Computed values

According to PET-OMat-S (machine-learned potential), LaRh2SbAs [P4/nmm, tetragonal] has a shear modulus (VRH average) of 36.21 GPa, an aggregate Young's modulus Y (VRH) of 98.50 GPa, an elastic modulus C11 of 167.9 GPa, an elastic modulus C12 of 80.46 GPa, an elastic modulus C13 of 97.14 GPa and an elastic modulus C33 of 172.7 GPa.
According to MACE-MPA-0 (machine-learned potential), W2Cr [Cmcm, orthorhombic] has a volume per atom of 14.7 Å³/atom.
According to r2SCAN meta-GGA, La6GeSe5(010) surface [C2/m, monoclinic] (19.3 Å slab) has a computed bandgap energy of 0.00 eV.
At the DFT (PBEsol) level, a neutral cobalt antisite on the zinc site (Co_{Zn}) (site 2 of 3) in MgCo6Zn6 [Immm, orthorhombic] (26-atom simulation cell) shows a DOS within ~0.4 eV of E_F of 0.917 states/eV per atom, a spin polarization near the Fermi level of -56.06 %, a total magnetization of the cell of 16.92 μB and a max. atomic spin moment m_s of 1.498 μB.
According to DFT (PBEsol), Ca2Zn3In(010) surface [Cm, monoclinic] (6.8 Å slab) has a vacuum work function of 3.70 eV.
According to HSE06 hybrid DFT, BeGeP2 [Fdd2, orthorhombic] has an a-axis lattice constant of 7.310 Å, a lattice parameter b of 7.312 Å, a lattice parameter c of 10.37 Å, a mass density of 3.441 g/cm³, a mean nearest-neighbour (NN) spacing of 2.205 Å and an avg. distance from Be to its 4 NNs of 2.166 Å.
According to HSE06 hybrid DFT, the (101) surface of Mg2TiAu3 [P4/mmm] (12.0 Å film) has a DOS within ~0.2 eV of E_F of 0.397 states/eV per atom, a spin polarization near the Fermi level of 5.44 % and a max. atomic spin moment m_s of 1.260 μB.
According to r2SCAN meta-GGA, silver substituting for mercury (Ag_{Hg}) in ordered Hg0.25Zn0.75Se [P3m1, trigonal] (substitution level 1/4) has a substitutional energy of 0.51 eV.
At the HSE06 hybrid DFT level, Sn2SiGe3(100) surface [I-4m2, tetragonal] (8.4 Å thick hydrogen-passivated film) shows a computed min. direct gap of 1.235 eV.
At the r2SCAN meta-GGA level, a neutral Ga-on-P antisite (next to 2 Ga and 2 In) in In6Ga2P3As5 [P1] (32-atom cell) shows an average outward displacement of the defect's nearest neighbors of 0.050 Å and a maximum host-atom displacement of 0.088 Å.
According to r2SCAN meta-GGA, sulfur substituting for bromine (S_{Br}) in Tl5F3Br2 [C2/m, monoclinic] (16.7% S doping) has a total magnetization of the cell of 0.999 μB and a max. atomic spin moment m_s of 0.308 μB.
According to r2SCAN+rVV10, CrGeO4 [I4_1md, tetragonal] (remark: doubtful: it includes the strain energy of another functional's geometry) has a ΔE_f of -2.05 eV/atom.